Simulation summary

## substitutional Y on the Cu site in amorphous Cu<sub>50</sub>Ta<sub>50</sub>, site average
PBEsol on r²SCAN geometries results
remark: not checked against measurements; a learned potential made the glass; only 1 site gave a value; sites were chosen for an easy hop of the host's atom
E<sub>m</sub> into a neighbouring V_Cu: 0.42 eV